DFT results

| Compound | Symmetry | Case | Theory | Result | expt. |
|---|---|---|---|---|---|
| YBiO4 | P2/c, monoclinic | - | r2SCAN meta-GGA | formation energy per atom -2.21 eV per atom | - |
| Lu2MgGeO6 | P21/c, monoclinic | - | GGA-PBE | volume 11.0 Å3/atom | - |
| PdHg | Cmcm | - | r2SCAN meta-GGA | density ρ 14.04 g/cc; decomposition energy (negative if stable) 51 meV per atom; crystal binding energy relative to isolated atoms 2.46 eV per atom; DOS at the Fermi level 0.30 per eV per atom | PdHg (potarite, P4/mmm): density = 15.03 g/cm³ |
| Li2TcI6 | C2/m | - | r2SCAN+rVV10 | density ρ 5.08 g/cc; decomposition energy (negative if stable) 87 meV per atom; crystal binding energy relative to isolated atoms 2.73 eV per atom; DOS at the Fermi level 0.20 per eV per atom | - |
| LiCuCr2O6 | R3, rhombohedral | - | r2SCAN meta-GGA | volume 9.3 Å3/atom | - |
| W4Re2BC4 | R-3m | no spin | r2SCAN meta-GGA | formation energy per atom -0.08 eV per atom | - |
| Mn4FeCo7Si4 | Amm2, orthorhombic | - | r2SCAN meta-GGA | volume 11.1 Å3/atom | - |
| UPtSn | F-43m, cubic | - | r2SCAN+rVV10 | density ρ 12.54 g/cc; decomposition energy (negative if stable) 12 meV per atom; crystal binding energy relative to isolated atoms 5.92 eV per atom | - |
| CsTaS3 | Cmc21, orthorhombic | - | r2SCAN+rVV10 | net magnetization 0.00 μB per atom | - |
| barium fluorosilicate (BaSiF6) | Fm-3m, cubic | - | PBE0 | net magnetization 0.00 μB per atom | - |
| Rb2PbF6 | P-3m1 | - | DD-r2SCANH with spin-orbit coupling | energy by which the lowest direct gap exceeds the band gap with the DD-r2SCANH functional 0.00 eV | - |
| CaPb4Se5 | I4/m, tetragonal | - | r2SCAN+rVV10 | theoretical VBM–CBM gap 1.26 eV | - |